Simulation summary

1. SiBN:H glass (52 at.% Si, 7 at.% B, 23 at.% N and 18 at.% H, ρ = 2.011 g/cm³): r2SCAN+rVV10 (remark: a learned potential made the glass) Young's modulus (Y) 89.1 GPa, average bond distance 2.042 Å, formation energy E<sub>f</sub> -0.268 eV atom⁻¹, mean normal stress (positive in compression) -1.9 GPa
2. C:H glass (69 at.% C and 31 at.% H, ρ = 2.512 g/cm³): r2SCAN+rVV10 (remark: a learned potential made the glass) Young's modulus (Y) 385 GPa, average coordination number 3.59, average bond distance 1.498 Å, formation energy E<sub>f</sub> 0.313 eV atom⁻¹, mean normal stress (positive in compression) 20 GPa
3. SiB<sub>3.562</sub>N<sub>1.688</sub> glass (ρ = 2.272 g/cm³): r2SCAN+rVV10 (remark: a learned potential made the glass) Young's modulus (Y) 182 GPa, average coordination number 3.99, average bond distance 1.736 Å, formation energy E<sub>f</sub> -0.327 eV atom⁻¹, mean normal stress (positive in compression) 0.48 GPa
4. SiC<sub>0.724</sub> glass (ρ = 2.481 g/cm³): r2SCAN+rVV10 (remark: a learned potential made the glass) Young's modulus (Y) 194 GPa, average bond distance 2.005 Å, formation energy E<sub>f</sub> 0.272 eV atom⁻¹, mean normal stress (positive in compression) -8.6 GPa
5. SiN:H glass (40 at.% Si, 11 at.% N and 49 at.% H, ρ = 1.801 g/cm³): r2SCAN+rVV10 (remark: a learned potential made the glass) Young's modulus (Y) 42.7 GPa, average bond distance 2.083 Å, formation energy E<sub>f</sub> -0.113 eV atom⁻¹, mean normal stress (positive in compression) 2.2 GPa
6. SiC:H glass (20 at.% Si, 42 at.% C and 38 at.% H, ρ = 1.553 g/cm³): r2SCAN+rVV10 (remark: a learned potential made the glass) Young's modulus (Y) 67.2 GPa, average bond distance 1.818 Å, formation energy E<sub>f</sub> 0.0892 eV atom⁻¹, mean normal stress (positive in compression) -0.31 GPa
7. SiN<sub>0.124</sub> glass (ρ = 2.416 g/cm³): r2SCAN+rVV10 (remark: a learned potential made the glass) Young's modulus (Y) 130 GPa, average bond distance 2.255 Å, formation energy E<sub>f</sub> 0.0652 eV atom⁻¹, mean normal stress (positive in compression) 0.36 GPa
8. SiN:H glass (57 at.% Si, 17 at.% N and 26 at.% H, ρ = 2.243 g/cm³): r2SCAN+rVV10 (remark: a learned potential made the glass) Young's modulus (Y) 96.3 GPa, average bond distance 2.110 Å, formation energy E<sub>f</sub> -0.156 eV atom⁻¹, mean normal stress (positive in compression) 2.1 GPa
9. amorphous Si61H39 at 1.819 g/cm³: r2SCAN+rVV10 (remark: a learned potential made the glass) Young's modulus (Y) 52.8 GPa, average coordination number 4.00, average bond distance 2.350 Å, formation energy E<sub>f</sub> 0.178 eV atom⁻¹, mean normal stress (positive in compression) 0.47 GPa
10. SiN:H glass (66 at.% Si, 29 at.% N and 5 at.% H, ρ = 2.686 g/cm³): r2SCAN+rVV10 (remark: a learned potential made the glass) Young's modulus (Y) 155 GPa, average coordination number 3.71, average bond distance 2.046 Å, formation energy E<sub>f</sub> -0.359 eV atom⁻¹, mean normal stress (positive in compression) 2.6 GPa
11. SiNOH glass (atomic ratio Si:N:O:H = 57:20:7:16, ρ = 2.303 g/cm³): r2SCAN+rVV10 (remark: a learned potential made the glass) Young's modulus (Y) 110 GPa, average coordination number 3.58, average bond distance 2.040 Å, formation energy E<sub>f</sub> -0.503 eV atom⁻¹, mean normal stress (positive in compression) -0.36 GPa
12. SiCN:H glass (21 at.% Si, 54 at.% C, 11 at.% N and 14 at.% H, ρ = 2.709 g/cm³): r2SCAN+rVV10 (remark: a learned potential made the glass) Young's modulus (Y) 273 GPa, average coordination number 3.53, average bond distance 1.681 Å, formation energy E<sub>f</sub> 0.113 eV atom⁻¹, mean normal stress (positive in compression) 5.0 GPa
13. SiB:H glass (44 at.% Si, 18 at.% B and 38 at.% H, ρ = 1.761 g/cm³): r2SCAN+rVV10 (remark: a learned potential made the glass) Young's modulus (Y) 60.2 GPa, average coordination number 4.40, average bond distance 2.173 Å, formation energy E<sub>f</sub> 0.164 eV atom⁻¹, mean normal stress (positive in compression) -0.19 GPa
14. SiCO glass (atomic ratio Si:C:O = 71:23:6, ρ = 2.424 g/cm³): r2SCAN+rVV10 (remark: a learned potential made the glass) Young's modulus (Y) 145 GPa, average bond distance 2.118 Å, formation energy E<sub>f</sub> -0.00540 eV atom⁻¹, mean normal stress (positive in compression) -4.2 GPa
15. SiN<sub>1.174</sub> glass (ρ = 2.994 g/cm³): r2SCAN+rVV10 (remark: a learned potential made the glass) Young's modulus (Y) 261 GPa, average bond distance 1.788 Å, formation energy E<sub>f</sub> -0.969 eV atom⁻¹, mean normal stress (positive in compression) -2.1 GPa
16. SiCN:H glass (10 at.% Si, 75 at.% C, 8 at.% N and 7 at.% H, ρ = 3.173 g/cm³): r2SCAN+rVV10 (remark: a learned potential made the glass) Young's modulus (Y) 532 GPa, average coordination number 3.71, average bond distance 1.588 Å, formation energy E<sub>f</sub> 0.397 eV atom⁻¹, mean normal stress (positive in compression) 17 GPa
17. SiC:H glass (73 at.% Si, 20 at.% C and 7 at.% H, ρ = 2.501 g/cm³): r2SCAN+rVV10 (remark: a learned potential made the glass) Young's modulus (Y) 154 GPa, average bond distance 2.168 Å, formation energy E<sub>f</sub> 0.223 eV atom⁻¹, mean normal stress (positive in compression) -0.034 GPa
18. amorphous C76H24 at 2.088 g/cm³: r2SCAN+rVV10 (remark: a learned potential made the glass) Young's modulus (Y) 207 GPa, average coordination number 3.22, average bond distance 1.456 Å, formation energy E<sub>f</sub> 0.344 eV atom⁻¹, mean normal stress (positive in compression) 3.8 GPa
19. SiBN:H glass (29 at.% Si, 42 at.% B, 13 at.% N and 16 at.% H, ρ = 2.162 g/cm³): r2SCAN+rVV10 (remark: a learned potential made the glass) Young's modulus (Y) 144 GPa, average coordination number 4.48, average bond distance 1.893 Å, formation energy E<sub>f</sub> -0.0583 eV atom⁻¹, mean normal stress (positive in compression) -1.0 GPa
20. SiCN:H glass (62 at.% Si, 15 at.% C, 11 at.% N and 12 at.% H, ρ = 2.152 g/cm³): r2SCAN+rVV10 (remark: a learned potential made the glass) Young's modulus (Y) 109 GPa, average bond distance 2.095 Å, formation energy E<sub>f</sub> 0.0427 eV atom⁻¹, mean normal stress (positive in compression) -4.0 GPa
21. amorphous Si71H29 at 2.253 g/cm³: r2SCAN+rVV10 (remark: a learned potential made the glass) Young's modulus (Y) 91.0 GPa, average coordination number 4.00, average bond distance 2.325 Å, formation energy E<sub>f</sub> 0.240 eV atom⁻¹, mean normal stress (positive in compression) 5.1 GPa
22. amorphous C56B44 at 2.471 g/cm³: r2SCAN+rVV10 (remark: a learned potential made the glass) Young's modulus (Y) 329 GPa, average coordination number 3.81, average bond distance 1.598 Å, formation energy E<sub>f</sub> 0.400 eV atom⁻¹, mean normal stress (positive in compression) -0.32 GPa
23. SiB<sub>0.234</sub>C<sub>0.34</sub>N<sub>0.553</sub> glass (ρ = 2.835 g/cm³): r2SCAN+rVV10 (remark: a learned potential made the glass) Young's modulus (Y) 248 GPa, average bond distance 1.878 Å, formation energy E<sub>f</sub> -0.330 eV atom⁻¹, mean normal stress (positive in compression) -0.98 GPa
24. BC:H glass (48 at.% B, 37 at.% C and 15 at.% H, ρ = 2.249 g/cm³): r2SCAN+rVV10 (remark: a learned potential made the glass) Young's modulus (Y) 272 GPa, average coordination number 4.28, average bond distance 1.640 Å, formation energy E<sub>f</sub> 0.277 eV atom⁻¹, mean normal stress (positive in compression) 5.2 GPa
25. SiO glass (atomic ratio Si:O = 92:8, ρ = 2.285 g/cm³): r2SCAN+rVV10 (remark: a learned potential made the glass) Young's modulus (Y) 114 GPa, average bond distance 2.304 Å, formation energy E<sub>f</sub> -0.0643 eV atom⁻¹, mean normal stress (positive in compression) -0.54 GPa
26. SiB<sub>0.234</sub>C<sub>0.065</sub> glass (ρ = 2.479 g/cm³): r2SCAN+rVV10 (remark: a learned potential made the glass) Young's modulus (Y) 136 GPa, average coordination number 4.11, average bond distance 2.198 Å, formation energy E<sub>f</sub> 0.331 eV atom⁻¹, mean normal stress (positive in compression) 0.95 GPa
27. SiB<sub>0.596</sub>N<sub>0.327</sub> glass (ρ = 2.607 g/cm³): r2SCAN+rVV10 (remark: a learned potential made the glass) Young's modulus (Y) 180 GPa, average coordination number 4.20, average bond distance 1.998 Å, formation energy E<sub>f</sub> -0.0460 eV atom⁻¹, mean normal stress (positive in compression) 1.2 GPa
28. SiC<sub>0.111</sub> glass (ρ = 2.368 g/cm³): r2SCAN+rVV10 (remark: a learned potential made the glass) Young's modulus (Y) 133 GPa, average coordination number 4.00, average bond distance 2.281 Å, formation energy E<sub>f</sub> 0.264 eV atom⁻¹, mean normal stress (positive in compression) -1.4 GPa
29. amorphous Si76N24 at 2.589 g/cm³: r2SCAN+rVV10 (remark: a learned potential made the glass) Young's modulus (Y) 154 GPa, average coordination number 3.77, average bond distance 2.124 Å, formation energy E<sub>f</sub> -0.234 eV atom⁻¹, mean normal stress (positive in compression) 0.44 GPa
30. amorphous Si54H34N12 at 2.168 g/cm³: r2SCAN+rVV10 (remark: a learned potential made the glass) Young's modulus (Y) 89.3 GPa, average bond distance 2.146 Å, formation energy E<sub>f</sub> -0.0629 eV atom⁻¹, mean normal stress (positive in compression) 3.4 GPa
31. amorphous C51H49 at 2.033 g/cm³: r2SCAN+rVV10 (remark: a learned potential made the glass) Young's modulus (Y) 192 GPa, average coordination number 3.65, average bond distance 1.502 Å, formation energy E<sub>f</sub> 0.129 eV atom⁻¹, mean normal stress (positive in compression) 17 GPa
32. SiC<sub>0.72</sub>N<sub>0.28</sub> glass (ρ = 2.302 g/cm³): r2SCAN+rVV10 (remark: a learned potential made the glass) Young's modulus (Y) 171 GPa, average bond distance 1.916 Å, formation energy E<sub>f</sub> 0.0618 eV atom⁻¹, mean normal stress (positive in compression) -9.3 GPa